Simulation summary

## an N dangling bond (backed by two Ga and one Al) near the interface of SiO2 on the polar faces of Al0.25Ga0.75N, 0.8 Å into the Al0.25Ga0.75N from interface 2, the N face, (000-1), of Al0.25Ga0.75N against SiO2, total charge 0, reaction: N• + H2 → N-H + H
r2SCAN meta-GGA results
remark: one path at one site in one model; the top is that of the reactants' approach, before the bond breaks; not checked against measurements
apparent activation energy relative to the separated neutral dangling bond and gas-phase H₂: 0.56 eV

## germanium dangling bond back-bonded to three germanium atoms near the interface of GeO₂ with Ge(111), 1.0 Å into the Ge from interface 1, total charge 0, reaction: Ge• + H2 → Ge-H + H
LC-ωPBE results
remark: one path at one site in one model; the released atom ends up bonded, not free; may include a change elsewhere in the stack; not checked against measurements
apparent activation energy relative to the separated neutral dangling bond and gas-phase H₂: 1.82 eV
final-state energy on the reaction path, measured from the unreacted neutral dangling bond and isolated H₂: 0.20 eV